Ag3Ge5As6 (I-43m)
functional: HSE06
formation enthalpy: -0.04 eV per atom

Cs4AgNi2AuO8 (Cm), temperature: 300
functional: HSE06
remark: without scattering by spins
κ_ph at room temperature along the most thermally conductive direction, from the BTE at the HSE06 level: 4.30 W/(m K)
HSE06-BTE average κ_lat at room temperature with no isotope scattering: 1.91 W/(m K)
aa component of the lattice thermal conductivity tensor at room temperature (phonon Boltzmann equation, DFT-HSE06): 0.79 W/(m K)
κ_lat along the b axis at room temperature from the phonon Boltzmann equation in HSE06: 0.54 W/(m K)
lattice thermal cond. κ_latt ∥ c (T = 300 K, HSE06, Boltzmann eq.): 4.30 W/(m K)

CsAsTe (P-421c)
functional: r2SCAN+rVV10
formation enthalpy: -0.70 eV per atom

BaSc2Si2O8 (R-3)
functional: HSE06
calculated E_g^dir: 4.65 eV

carbon ditelluride (Cmce), (113) surface
functional: r2SCAN+rVV10
surface formation energy: 0.17 J/m2

Y2Ni2O7 (Fd-3m), (111) surface, spin-restricted
functional: r²SCAN
remark: may be polar
surface formation energy: 1.41 J/m2

molybdenum oxytrifluoride (Cm)
functional: r2SCAN+U+rVV10
volumetric mass density: 4.52 g/cm3
signed distance to the hull of all other phases (positive above): 2 meV atom⁻¹

Sr5Se14 (P-4)
functional: r2SCAN+rVV10
average volume per atom: 26.5 Å³/atom